Relaxed structures from a DFT study of Sb on P's site at the In core of the 90° Shockley partial in InP (F-43m)

They can include metastable forms and reference structures, such as a clean host or a free molecule. Learned potentials proposed many of the starting structures, and made any amorphous part.

The defect in the dipole's cell (In288P287Sb, charge -2), relaxed in r2SCAN:
576
Lattice="20.4103 -20.5032 0.021 22.9027 20.5032 -0.0398 0 0 16.707" pbc="T T T"
P 11.417 -10.675 0.012
P 25.87 -10.638 0.003
In 21.092 -9.818 0.009
In 28.274 -9.797 0.003
P 21.142 -7.258 0.013
P 28.304 -7.247 0.018
In 8.947 -6.374 0.017
In 16.336 -6.396 0.002
In 23.554 -6.388 0.017
In 30.709 -6.413 0.038
P 30.78 -3.855 0.033
P 8.846 -3.816 0.019
P 16.478 -3.84 0.009
P 23.71 -3.83 0.02
In 18.932 -2.987 0.016
In 26.129 -2.953 0.033
P 19.392 -0.456 -0.002
In 1.114 0.429 -0.002
In 8.181 0.419 0.044
In 21.798 0.44 0.014
P 22.08 2.992 0.009
In 17.394 3.917 0.004
In 24.501 3.862 0.019
P 24.602 6.421 0.007
P 31.881 6.364 0.012
P 17.445 6.456 0.008
In 34.305 7.242 -0.023
In 19.836 7.292 0.003
In 27.026 7.26 0.014
P 12.64 9.805 -0.003
P 19.841 9.84 0
P 27.051 9.826 -0.005
In 15.047 10.605 0.012
In 22.236 10.7 -0.009
In 29.471 10.678 0.002
P 15.02 13.141 0.04
P 29.437 13.243 -0.02
P 22.181 13.256 -0.026
In 24.584 14.109 -0.028
P 3.542 -0.436 0.071
In 31.871 3.782 0.069
In 33.198 -3.11 0.218
In 14.572 0.62 0.169
P 33.995 -0.647 0.709
In 12.03 0.683 1.262
P 36.025 -0.658 1.658
P 12.739 -3.775 1.933
In 12.674 -6.344 2.014
In 36.539 -3.163 2.043
In 40.847 0.444 2.024
P 11.423 3.084 1.98
In 35.54 3.726 2.047
In 6.742 3.916 2.026
In 13.795 3.956 2.043
In 9.058 7.302 2.037
P 20.838 16.644 2.038
In 23.221 17.513 2.038
P 22.844 20.059 2.036
P 17.62 -17.509 2.075
In 20.027 -16.647 2.088
P 19.912 -14.092 2.09
P 27.076 -14.043 2.068
In 15.031 -13.269 2.09
In 22.317 -13.234 2.093
P 15.041 -10.69 2.09
P 22.29 -10.677 2.094
P 29.44 -10.663 2.088
In 31.848 -9.872 2.101
In 10.21 -9.785 2.108
In 17.464 -9.822 2.096
In 24.69 -9.801 2.099
P 17.52 -7.255 2.104
P 31.829 -7.34 2.12
P 10.223 -7.2 2.099
P 24.734 -7.248 2.101
In 19.949 -6.4 2.104
In 27.137 -6.381 2.107
P 5.215 -3.818 2.1
P 20.109 -3.84 2.112
P 27.275 -3.83 2.114
In 22.543 -2.961 2.108
In 7.635 -2.918 2.14
In 15.258 -2.925 2.074
P 15.927 -0.436 2.084
P 22.98 -0.424 2.093
P 30.131 -0.449 2.094
In 4.8 0.431 2.136
In 18.297 0.429 2.094
In 25.447 0.434 2.071
P 4.387 2.977 2.068
P 18.515 2.989 2.091
P 25.722 2.99 2.089
In 28.188 3.798 2.112
In 20.909 3.858 2.099
P 35.516 6.325 2.052
P 21.007 6.416 2.092
P 28.246 6.377 2.089
P 13.841 6.488 2.086
In 30.68 7.219 2.122
In 16.248 7.271 2.098
In 23.41 7.28 2.095
P 16.243 9.812 2.111
P 23.434 9.841 2.081
P 30.701 9.805 2.087
In 18.632 10.667 2.089
In 25.845 10.696 2.081
P 18.582 13.216 2.077
P 25.806 13.259 2.065
In 20.965 14.09 2.064
In 28.222 14.122 2.069
In 34.238 -6.595 2.172
In 29.692 -2.982 2.156
P 33.051 2.927 2.184
P 34.223 -4.085 2.284
P 7.262 -0.372 2.278
In 32.562 0.419 2.499
Sb 12.27 -0.425 3.838
In 37.038 0.394 3.944
P 39.554 -0.438 4.027
In 11.557 -3.081 4.115
In 1.13 0.435 4.143
P 36.829 2.949 4.12
P 14.947 3.017 4.127
P 7.858 3.12 4.136
In 39.263 3.818 4.115
In 10.254 3.937 4.1
P 10.251 6.483 4.119
P 24.433 16.649 4.132
In 19.628 17.53 4.111
P 21.226 -17.516 4.174
In 23.626 -16.656 4.182
P 16.271 -14.118 4.172
P 23.508 -14.101 4.18
In 18.688 -13.252 4.176
In 25.9 -13.232 4.177
P 11.419 -10.694 4.189
P 18.676 -10.689 4.178
P 25.86 -10.681 4.183
In 13.831 -9.783 4.17
In 21.09 -9.827 4.182
In 28.255 -9.831 4.181
P 21.148 -7.269 4.184
P 28.26 -7.294 4.196
P 13.855 -7.2 4.154
In 30.658 -6.479 4.21
In 16.302 -6.37 4.185
In 23.556 -6.388 4.188
In 8.998 -6.301 4.195
P 30.712 -3.967 4.243
P 37.7 -3.906 4.174
P 16.424 -3.804 4.193
P 23.713 -3.836 4.19
P 8.997 -3.708 4.209
In 3.931 -2.991 4.178
In 18.896 -2.964 4.186
In 26.132 -2.959 4.21
P 3.536 -0.447 4.169
P 19.35 -0.432 4.235
P 26.548 -0.427 4.188
In 21.783 0.433 4.186
In 14.866 0.456 4.202
P 29.374 2.941 4.218
P 22.092 2.986 4.179
In 24.518 3.847 4.179
In 17.336 3.855 4.173
P 31.884 6.331 4.226
P 17.418 6.408 4.186
P 24.614 6.414 4.173
In 34.305 7.219 4.152
In 12.648 7.297 4.173
In 19.814 7.259 4.18
In 27.038 7.263 4.172
P 12.635 9.833 4.179
P 19.828 9.813 4.173
P 27.068 9.835 4.162
In 15.047 10.616 4.211
In 22.223 10.681 4.169
In 29.491 10.7 4.168
P 15.021 13.148 4.249
P 22.17 13.238 4.153
P 29.481 13.279 4.153
In 17.382 14.047 4.169
In 24.57 14.094 4.15
In 33.09 -3.082 4.334
In 29.031 0.362 4.291
In 31.858 3.734 4.309
In 8.334 0.609 4.441
P 32.594 -0.681 4.706
In 10.752 0.67 5.837
In 40.798 0.423 6.126
P 17.59 -17.523 6.246
P 36.231 -0.498 6.153
P 11.413 3.104 6.201
In 13.824 3.866 6.236
P 13.832 6.423 6.244
P 35.548 6.377 6.242
In 9.063 7.291 6.22
P 18.587 13.2 6.249
P 25.791 13.234 6.236
In 20.963 14.097 6.236
In 28.205 14.088 6.237
P 20.829 16.655 6.206
In 23.214 17.524 6.215
P 22.84 20.074 6.181
In 20.005 -16.664 6.257
P 19.899 -14.104 6.266
P 27.078 -14.056 6.279
In 15.057 -13.244 6.259
In 22.307 -13.245 6.268
P 15.048 -10.674 6.254
P 22.281 -10.686 6.272
P 29.447 -10.668 6.266
In 31.849 -9.851 6.29
In 10.211 -9.793 6.278
In 17.471 -9.821 6.263
In 24.679 -9.807 6.266
P 17.522 -7.26 6.258
P 24.721 -7.256 6.279
P 31.839 -7.319 6.3
P 10.223 -7.207 6.281
In 19.948 -6.406 6.266
In 27.124 -6.389 6.284
In 12.67 -6.346 6.285
P 5.181 -3.861 6.26
P 20.097 -3.852 6.262
P 12.734 -3.771 6.296
P 27.252 -3.848 6.303
In 22.525 -2.978 6.269
In 36.51 -3.042 6.257
In 7.588 -2.945 6.283
In 15.237 -2.914 6.297
In 29.631 -2.89 6.291
P 6.957 -0.458 6.345
P 22.93 -0.441 6.268
In 4.6 0.421 6.302
In 18.151 0.427 6.333
In 25.348 0.443 6.254
P 4.379 2.982 6.257
P 18.492 2.976 6.265
P 25.696 2.994 6.274
In 20.9 3.836 6.263
In 28.151 3.838 6.283
In 35.6 3.804 6.257
In 6.751 3.899 6.26
P 21.003 6.398 6.265
P 28.228 6.408 6.27
In 16.229 7.249 6.276
In 30.665 7.237 6.294
In 23.408 7.26 6.261
P 16.24 9.794 6.296
P 23.429 9.822 6.254
P 30.696 9.817 6.263
In 18.631 10.651 6.262
In 25.84 10.673 6.25
In 34.232 -6.508 6.352
P 34.196 -3.981 6.432
P 15.699 -0.381 6.439
P 30.21 -0.443 6.367
P 33.196 2.887 6.399
In 33.841 0.367 6.591
P 10.518 -0.455 8.129
In 37.391 0.41 8.185
P 21.21 -17.52 8.347
In 25.889 -13.188 8.349
P 13.895 -7.264 8.344
P 37.703 -3.935 8.331
P 16.471 -3.849 8.347
In 11.262 -2.924 8.269
P 39.775 -0.455 8.286
In 1.094 0.428 8.344
In 21.774 0.435 8.35
In 28.819 0.39 8.252
P 36.873 2.937 8.33
P 7.927 2.987 8.327
P 15.002 3.106 8.344
In 39.28 3.848 8.31
In 10.278 3.935 8.303
P 10.243 6.474 8.315
In 34.284 7.217 8.331
In 12.652 7.263 8.331
P 12.642 9.802 8.341
P 27.048 9.824 8.346
In 22.234 10.69 8.34
P 22.178 13.247 8.325
P 29.434 13.235 8.333
In 17.387 14.026 8.336
In 24.58 14.101 8.324
P 24.448 16.657 8.302
In 19.64 17.492 8.31
In 23.606 -16.654 8.356
P 16.276 -14.096 8.353
P 23.507 -14.095 8.356
In 18.693 -13.241 8.356
P 11.409 -10.695 8.371
P 18.669 -10.681 8.357
P 25.869 -10.643 8.356
In 13.836 -9.832 8.354
In 21.084 -9.826 8.358
In 28.274 -9.801 8.351
P 21.125 -7.269 8.363
P 28.301 -7.255 8.366
In 8.944 -6.383 8.369
In 16.328 -6.404 8.354
In 23.534 -6.401 8.364
In 30.701 -6.407 8.379
P 30.768 -3.861 8.377
P 8.841 -3.826 8.376
P 23.662 -3.849 8.371
In 3.953 -2.982 8.355
In 18.922 -2.996 8.36
In 26.068 -2.963 8.361
P 19.374 -0.466 8.366
P 3.513 -0.445 8.421
P 26.381 -0.428 8.398
In 8.129 0.406 8.421
P 29.319 2.949 8.381
P 22.076 2.985 8.359
In 31.809 3.705 8.433
In 17.381 3.895 8.356
In 24.499 3.851 8.36
P 31.868 6.311 8.376
P 17.441 6.438 8.361
P 24.6 6.413 8.356
In 19.833 7.277 8.353
In 27.022 7.26 8.359
P 19.84 9.828 8.351
In 15.039 10.632 8.381
In 29.471 10.67 8.352
P 15.004 13.173 8.423
In 14.532 0.594 8.541
In 33.165 -3.072 8.579
P 33.907 -0.601 9.139
In 12.051 0.603 9.838
P 35.967 -0.632 10.048
P 12.75 -3.73 10.29
P 17.625 -17.509 10.426
In 20.03 -16.645 10.439
P 19.911 -14.092 10.441
P 27.074 -14.05 10.423
In 15.017 -13.286 10.444
In 22.316 -13.236 10.444
P 15.033 -10.706 10.449
P 22.284 -10.681 10.444
P 29.441 -10.661 10.44
In 31.856 -9.886 10.445
In 17.456 -9.833 10.449
In 24.683 -9.81 10.448
P 31.84 -7.355 10.449
P 24.718 -7.259 10.45
In 27.12 -6.401 10.447
In 12.669 -6.31 10.386
P 27.217 -3.852 10.446
In 36.501 -3.134 10.417
In 15.277 -2.931 10.418
P 29.941 -0.466 10.391
In 40.879 0.449 10.384
P 4.381 2.982 10.421
P 11.421 3.05 10.376
P 18.507 2.973 10.444
In 35.516 3.702 10.407
In 6.743 3.907 10.383
In 13.786 3.947 10.407
P 35.496 6.304 10.41
P 21.006 6.404 10.444
P 13.836 6.48 10.439
In 9.053 7.307 10.395
In 16.245 7.259 10.449
In 23.407 7.275 10.443
P 23.435 9.836 10.432
P 30.703 9.809 10.44
In 18.635 10.657 10.441
In 25.845 10.696 10.432
P 18.588 13.206 10.43
P 25.808 13.258 10.416
In 20.97 14.08 10.418
In 28.223 14.122 10.422
P 20.847 16.634 10.393
In 23.228 17.507 10.393
P 22.862 20.054 10.399
In 10.21 -9.776 10.462
P 17.509 -7.267 10.458
P 10.227 -7.186 10.455
In 19.936 -6.413 10.456
P 20.078 -3.855 10.467
P 5.216 -3.821 10.453
In 22.503 -2.975 10.46
In 29.618 -3.009 10.453
In 7.637 -2.918 10.5
P 15.895 -0.442 10.465
P 22.848 -0.43 10.482
In 4.749 0.434 10.488
In 18.272 0.417 10.467
In 25.255 0.466 10.467
P 25.684 3.004 10.462
In 20.903 3.845 10.451
In 28.146 3.841 10.462
P 28.228 6.411 10.457
In 30.673 7.219 10.465
P 16.245 9.801 10.461
In 34.221 -6.529 10.552
P 7.19 -0.385 10.629
P 33.011 2.858 10.57
P 34.157 -3.996 10.706
In 32.292 0.378 10.889
P 12.335 -0.425 12.211
In 37.099 0.42 12.261
In 11.645 -2.888 12.448
P 39.587 -0.437 12.383
P 21.225 -17.516 12.527
In 23.621 -16.654 12.535
P 16.276 -14.114 12.523
P 23.502 -14.101 12.534
In 18.692 -13.249 12.528
In 25.895 -13.24 12.529
P 11.416 -10.688 12.542
P 18.676 -10.689 12.531
P 25.849 -10.69 12.535
In 13.829 -9.78 12.523
In 21.089 -9.83 12.534
In 28.243 -9.848 12.53
P 21.14 -7.273 12.537
P 28.242 -7.314 12.54
P 13.857 -7.194 12.507
In 30.659 -6.579 12.544
In 16.306 -6.372 12.541
In 23.546 -6.397 12.537
In 9.029 -6.238 12.545
P 30.624 -4.063 12.527
P 37.709 -3.907 12.512
P 23.682 -3.844 12.542
In 3.94 -2.992 12.534
In 26.091 -2.976 12.537
P 3.533 -0.45 12.539
P 26.424 -0.43 12.541
In 1.137 0.437 12.506
In 28.824 0.417 12.463
P 14.922 2.975 12.48
P 22.077 2.991 12.545
P 36.847 2.964 12.467
P 7.864 3.121 12.494
In 17.316 3.822 12.525
In 39.282 3.829 12.464
In 24.495 3.871 12.544
In 10.258 3.952 12.471
P 17.411 6.38 12.533
P 24.609 6.434 12.536
P 10.249 6.493 12.478
In 19.806 7.243 12.531
In 34.3 7.224 12.504
In 12.649 7.297 12.527
In 27.03 7.294 12.536
P 12.637 9.833 12.532
P 19.83 9.798 12.524
P 27.075 9.863 12.522
In 22.224 10.672 12.521
In 29.502 10.731 12.517
P 22.177 13.229 12.505
P 29.508 13.315 12.505
In 17.392 14.044 12.518
In 24.576 14.09 12.504
P 24.443 16.645 12.485
In 19.64 17.526 12.46
P 16.422 -3.809 12.552
P 9.064 -3.628 12.556
In 18.89 -2.974 12.552
P 19.321 -0.44 12.612
In 14.728 0.403 12.551
In 21.736 0.443 12.591
P 29.342 2.95 12.565
P 31.873 6.339 12.579
In 15.049 10.613 12.553
P 15.028 13.147 12.588
In 8.338 0.602 12.723
In 31.841 3.749 12.656
In 32.919 -3.125 12.787
P 32.247 -0.638 13.41
In 10.827 0.596 13.958
P 30.21 -0.618 14.354
P 36.177 -0.502 14.407
In 40.826 0.431 14.479
P 11.423 3.039 14.531
P 20.844 16.65 14.55
P 22.858 20.073 14.544
P 17.6 -17.52 14.597
In 20.014 -16.66 14.612
P 19.901 -14.102 14.62
P 27.075 -14.055 14.632
In 15.07 -13.235 14.611
In 22.308 -13.245 14.624
P 15.056 -10.669 14.601
P 22.277 -10.687 14.626
P 29.443 -10.658 14.619
In 31.852 -9.864 14.648
In 10.215 -9.771 14.628
In 17.479 -9.816 14.619
In 24.675 -9.815 14.62
P 17.53 -7.256 14.615
P 24.71 -7.264 14.63
P 10.229 -7.181 14.631
In 19.957 -6.404 14.625
In 27.115 -6.427 14.635
In 12.671 -6.307 14.619
P 27.197 -3.878 14.639
P 5.205 -3.843 14.613
P 20.106 -3.85 14.627
P 12.74 -3.722 14.631
In 29.599 -3.108 14.613
In 36.511 -3.05 14.581
In 22.535 -2.974 14.638
In 7.614 -2.912 14.622
P 22.949 -0.435 14.643
P 4.375 2.987 14.61
P 18.487 2.977 14.622
P 25.687 3.01 14.634
In 20.893 3.844 14.627
In 35.635 3.832 14.601
In 6.747 3.898 14.613
In 13.814 3.864 14.58
In 28.132 3.853 14.627
P 13.828 6.42 14.598
P 20.999 6.405 14.623
P 28.229 6.419 14.625
P 35.556 6.396 14.591
In 16.23 7.235 14.619
In 9.055 7.305 14.571
In 23.403 7.273 14.623
In 30.661 7.265 14.641
P 16.246 9.779 14.632
P 23.433 9.833 14.612
P 30.698 9.842 14.613
In 18.635 10.643 14.609
In 25.844 10.688 14.61
P 18.597 13.192 14.594
P 25.803 13.248 14.593
In 20.972 14.092 14.586
In 28.218 14.106 14.588
In 23.226 17.524 14.565
P 31.841 -7.328 14.659
In 34.239 -6.535 14.689
In 15.247 -2.919 14.665
P 6.991 -0.423 14.676
In 4.624 0.43 14.653
In 18.122 0.432 14.689
In 25.359 0.461 14.655
P 33.222 2.928 14.739
P 34.199 -3.998 14.768
P 15.67 -0.383 14.768
In 33.882 0.442 15.045
P 10.539 -0.463 16.3
In 37.376 0.398 16.468
P 37.716 -3.941 16.647
In 11.269 -2.92 16.627
P 39.764 -0.456 16.609
In 10.277 3.941 16.612
In 19.651 17.492 16.645
P 21.213 -17.519 16.704
In 23.608 -16.654 16.715
P 16.281 -14.095 16.706
P 23.508 -14.094 16.713
In 18.698 -13.237 16.711
In 25.889 -13.184 16.703
P 18.677 -10.675 16.713
In 13.846 -9.821 16.696
P 13.903 -7.255 16.669
In 3.962 -2.975 16.706
P 26.649 -0.425 16.659
In 29.151 0.417 16.651
P 36.882 2.931 16.669
P 7.929 2.995 16.678
P 29.394 2.973 16.683
P 15.019 3.131 16.687
In 39.288 3.846 16.66
P 10.243 6.479 16.651
In 12.652 7.265 16.686
In 17.395 14.018 16.676
P 24.455 16.665 16.658
